Within DFT (r2SCAN), tetragonal PdCu2Ag (#123) is found to have an occupation n_4d per Pd atom of 9.5, a band center ε_4d − EF of occupied Pd states of -2.64 eV, an occupation n_3d per Cu atom of 9.8, a band center ε_3d − EF of occupied Cu states of -2.30 eV, an occupation n_4d per Ag atom of 9.8 and a band center ε_4d − EF of occupied Ag states of -5.05 eV.

Ac2NTeF (I-4m2) was studied in r2SCAN+rVV10, where its occupation n_6d per Ac atom equals 1.5, its occupied Ac 6d band center relative to the valence band maximum equals -3.24 eV, its occupation n_5f per Ac atom equals 0.5, its occupied Ac 5f band center relative to the valence band maximum equals -2.94 eV, its occupation n_2p per N atom equals 3.8 and its occupied N 2p band center relative to the valence band maximum equals -1.13 eV.

Within r2SCAN+U, YCu3(OH)6Cl3 (P-3m1) is found to have an occupation n_4d per Y atom of 1.1, an occupied Y 4d band center relative to the valence band maximum of -3.55 eV, an occupation n_3d per Cu atom of 9.2, an occupied Cu 3d band center relative to the valence band maximum of -3.16 eV, an occupation n_2p per O atom of 5.1 and an occupied O 2p band center relative to the valence band maximum of -3.82 eV.

orthorhombic Sc2HfCu3 (#65) was studied in DFT (r2SCAN), where its occupation n_3d per Sc atom equals 1.9, its band center ε_3d − EF of occupied Sc states equals -2.00 eV, its occupation n_5d per Hf atom equals 3.3, its band center ε_5d − EF of occupied Hf states equals -2.39 eV, its occupation n_3d per Cu atom equals 9.6 and its band center ε_3d − EF of occupied Cu states equals -3.52 eV.

tetragonal MgSnBi2 (#122) was studied in r2SCAN+rVV10, where its occupation n_5s per Sn atom equals 1.4, its band center ε_5s − EF of occupied Sn states equals -7.47 eV, its occupation n_5p per Sn atom equals 2.4, its occupation n_6s per Bi atom equals 1.8, its band center ε_6s − EF of occupied Bi states equals -10.92 eV and its occupation n_6p per Bi atom equals 3.9.

trigonal LiAgMnCl6 (#163) was studied in r2SCAN+U, where its occupation n_4d per Ag atom equals 9.8, its occupied Ag 4d band center relative to the valence band maximum equals -2.23 eV, its occupation n_3d per Mn atom equals 5.0, its occupied Mn 3d band center relative to the valence band maximum equals -4.34 eV, its occupation n_3p per Cl atom equals 5.5 and its occupied Cl 3p band center relative to the valence band maximum equals -2.39 eV.

Within r2SCAN+rVV10, triclinic C13H20N2O (#2) is found to have an occupation n_2p per N atom of 3.5 and an occupied N 2p band center relative to the valence band maximum of -5.60 eV.

Within DFT (r2SCAN), tetragonal Ba2SrIn (#82) is found to have an occupation n_5p per Ba atom of 6.0, a band center ε_5p − EF of occupied Ba states of -14.52 eV, an occupation n_5s per In atom of 1.7, a band center ε_5s − EF of occupied In states of -4.94 eV, an occupation n_5p per In atom of 3.5 and a band center ε_5p − EF of occupied In states of -0.79 eV.

orthorhombic Sc4Te3Se (#65) was studied in DFT (r2SCAN), where its occupation n_3d per Sc atom equals 2.0, its band center ε_3d − EF of occupied Sc states equals -2.77 eV, its occupation n_5s per Te atom equals 1.7, its band center ε_5s − EF of occupied Te states equals -12.73 eV, its occupation n_5p per Te atom equals 4.7 and its band center ε_5p − EF of occupied Te states equals -4.35 eV.

Within DFT (r2SCAN), TaMn3 (P3m1) is found to have an occupation n_5d per Ta atom of 4.2, a band center ε_5d − EF of occupied Ta states of -2.26 eV, an occupation n_3d per Mn atom of 5.7 and a band center ε_3d − EF of occupied Mn states of -2.80 eV.

monoclinic BaMgMoF7 (#14) was studied in r2SCAN+U, where its occupation n_5p per Ba atom equals 6.0, its occupied Ba 5p band center relative to the valence band maximum equals -10.90 eV, its occupation n_4d per Mo atom equals 3.8, its occupied Mo 4d band center relative to the valence band maximum equals -2.33 eV, its occupation n_2p per F atom equals 5.7 and its occupied F 2p band center relative to the valence band maximum equals -4.09 eV.

Within DFT (r2SCAN), tetragonal Ba3Lu2O7 (#139) is found to have an occupation n_2p per O atom of 5.0 and a band center ε_2p − EF of occupied O states of -1.49 eV.

Y5IrGe2 (Pnma) was studied in DFT (r2SCAN), where its occupation n_4d per Y atom equals 2.0, its band center ε_4d − EF of occupied Y states equals -2.00 eV, its occupation n_5d per Ir atom equals 8.1, its band center ε_5d − EF of occupied Ir states equals -2.93 eV, its occupation n_4s per Ge atom equals 1.4 and its band center ε_4s − EF of occupied Ge states equals -8.24 eV.

Within DFT (r2SCAN), orthorhombic Pd13Au3 (#38) is found to have an occupation n_4d per Pd atom of 9.3, a band center ε_4d − EF of occupied Pd states of -2.37 eV, an occupation n_5d per Au atom of 9.7 and a band center ε_5d − EF of occupied Au states of -4.05 eV.

monoclinic AgMgP2O7 (#5) was studied in DFT (r2SCAN), where its occupation n_4d per Ag atom equals 9.4, its occupied Ag 4d band center relative to the valence band maximum equals -2.45 eV, its occupation n_3p per P atom equals 1.1, its occupied P 3p band center relative to the valence band maximum equals -5.61 eV, its occupation n_2p per O atom equals 5.1 and its occupied O 2p band center relative to the valence band maximum equals -3.25 eV.

La2RhPt4Ga3 (P-4m2) was studied in DFT (r2SCAN), where its occupation n_5d per La atom equals 2.0, its band center ε_5d − EF of occupied La states equals -2.95 eV, its occupation n_4f per La atom equals 0.2, its band center ε_4f − EF of occupied La states equals -2.21 eV, its occupation n_4d per Rh atom equals 8.4 and its band center ε_4d − EF of occupied Rh states equals -2.00 eV.